Simulation summary

When Cu-site Mg (Mg_Cu) in Cu2InAlS4 [I-42m, tetragonal] (in the growth that favours it most) is calculated with r²SCAN with HSE06 band edges, the formation energy with Fermi level in mid gap is 0.35 eV.

We ran r²SCAN with HSE06 band edges on interstitial Ag in cubic Y2O3 [Ia-3] (in the growth that favours it most) and found that its formation energy with Fermi level in mid gap is 3.51 eV.

When O-site F (F_O) in BaNdGaO4 [P2_12_12_1, orthorhombic] (site 4a at 0.24 0.45 0.3, in the growth that favours it most) is calculated with r²SCAN with HSE06 band edges (remark: further charges may be stable), the formation energy with Fermi level in mid gap is 0.17 eV.

We ran r²SCAN with HSE06 band edges on F-site S (S_F) in LiAuF4 [C2/c, monoclinic] (site 8f at 0.11 0.1 0.68, in the growth that favours it most) and found that its formation energy with Fermi level in mid gap is 5.27 eV.